DFT results

[r²SCAN] CsInSb4 (space group I-4m2, no. 119): density = 5.44 g/cm3, cohesive energy (E_coh) = 2.46 eV/atom, DOS at the Fermi level = 0.044 per eV per atom
[Meep, on r²SCAN with the gap of HSE06] LaGaN2 (space group I-42d): WGP extinction ratio at λ = 193 nm = 29.1 dB, transmittance of the wire-grid polarizer at 193 nm = 27 %
[r²SCAN] NaCa2ScO4 (space group Cmmm): magnetic moment per atom = 0.00 Bohr magnetons per atom
[r²SCAN] C20H56Br (space group Cmm2, no. 35): plasma energy (minimum over polarisation directions) = 0.00 eV, intermediate-to-maximum principal plasma frequency ratio = 0.40, total solar absorptance of a smooth, flat surface = 76 %, daylight transmittance at a film thickness of 10 nm = 99 %, plasmonic figure of merit −ε′/ε″ at 633 nm = 0.00, reflectivity at 633 nm = 26 %
[r²SCAN] Ca3Mg5Zn10 (space group Cc, no. 9): bulk modulus B_0 = 54 GPa
[r²SCAN] ordered Cs1.5Rb0.5PbSi (space group I-4c2, no. 120): shear modulus of elasticity = 6 GPa, Young's modulus (Y) = 15 GPa
[HSEsol] InAlP2 (space group Pna21): magnetic moment per atom = 0.00 Bohr magnetons per atom
[HSE] Ba5Sb3 (space group P63/mcm): theoretical band gap E_g = 0.33 eV